Computed values

Crystal; Symmetry; System; Functional; Remark; ω_max(Γ) [cm^-1]
LaBiAl₂O₆; R3; -; r2SCAN+D4; without LO-TO splitting; 760
ZrAl₇; Fm-3m; -; HSEsol; without LO-TO splitting; 353
BeZn₅Se₆; P3m1; -; PBEsol; without LO-TO splitting; 514
LaCu₂Al; P6₃/mmc; -; PBEsol; without LO-TO splitting; 327
BaCaRh₂Ge₂; P4mm; -; PET-OMat-S (machine-learned potential); without LO-TO splitting; 236
BaHOBr; P6₃mc; -; PBEsol; without LO-TO splitting; 3612
Mg2Si2GeO8; C2; -; r2SCAN; without LO-TO splitting; 795
Hg2B; P-3m1; -; LDA; without LO-TO splitting; 520
YSbO₄; I4₁/a; -; PBEsol; without LO-TO splitting; 705
MgLiCuSnS₄; I-4; -; r2SCAN; without LO-TO splitting; 382
CrB-type YSi; -; biaxial ε∥ = +3%, (100) plane; HSE06; without LO-TO splitting; 305
Cs2GeCl2Br2; I4/mmm; -; PBEsol; without LO-TO splitting; 134